DFT results

Measurements on In (I4/mmm) find a mean surface energy of 0.674 J/m² (high temperature, near melting point). When a (0001)-oriented hcp In surface (15.8 Å thin film) is calculated with DFT-r2SCAN, the E_surf is 0.36 J/m^2.
When Sn3ZnO4 in Pmm2 is calculated with r2SCAN+D3(BJ), the lattice parameter a is 3.790 angstrom, the lattice parameter b is 7.615 angstrom, the c is 4.714 angstrom, the density is 5.926 g/cm^3, the ⟨d_NN⟩ is 2.101 angstrom and the average interlayer spacing is 4.714 angstrom.